Formula	Symmetry	System	Theory	Remark	Result
In3GaP3Sb	Cm	-	LAK	doubtful: the gap is so narrow that the bands may be inverted	electron band mass 0.09 m0
AlGaS3	#160	-	vdW-DF2	-	electron band mass 0.30 m0
Cd3GeO4	P1	-	PBEsol	-	ΔEf -1.1 eV/atom
TiAsS4	#10	-	BEEF-vdW	-	ΔEf -0.7 eV/atom
Li2MgY3S6	C2/m	-	r2SCAN	-	crystal density 3.460 g/cm³; mean nearest-neighbour distance 2.674 Å; a-axis length 6.665 Å; b-axis length 11.55 Å; length of lattice vector c 6.586 Å; conventional-cell β 109.6 degrees
K2RuCl6	#164	-	HSE06	-	net magnetization 0.2 Bohr magnetons per atom
CoPdB2	#14	-1% uniaxial strain along [010]	BEEF-vdW	-	density of states N(E) averaged over approximately EF ± 0.4 eV 0.456 states/eV per atom
Ta2Mn3Ge	#166	spins 120° order	AM05	-	net magnetization 0.0 Bohr magnetons per atom
C4H6N2O4	#2	at 2 GPa	r2SCAN+D3(BJ)	-	distance from C to its farthest first-shell neighbor 1.529 Å; change in cell volume -8.379 %
Be2HgZn2Se5	#160	+0.75% uniaxial strain along [11-20]	r2SCAN	-	average strain perpendicular to the loading direction -0.215 %
Pb2Sn2S3Te	Pmm2	-	PET-OMat-S (machine-learned potential)	without LO-TO splitting	top zone-centre optical mode 210 1/cm
Ba3RuSb2O6	#164	-	PBEsol+DMFT	-	maximum PM-phase persistent d-shell moment 0.045 μB; max. instantaneous d moment 0.986 μB; quasiparticle mass renormalisation 1.030
La3CuZrS7	P63	-	r2SCAN	without LO-TO splitting	top zone-centre optical mode 384 1/cm
Cu2SnTe3	#36	+2% biaxial strain in the (001) plane	MACE-MPA-0 (machine-learned potential)	-	volume 30 Å³/atom
Ag	#229	-	SCC-DFTB (tight binding)	-	density of states N(E) averaged over approximately EF ± 0.2 eV 0.350 states/eV per atom; average band velocity magnitude at EF 11.50 10⁵ m/s
MnSn2	#140	+2.4% biaxial strain in the (110) plane	LAK	-	net magnetization 1.2 Bohr magnetons per atom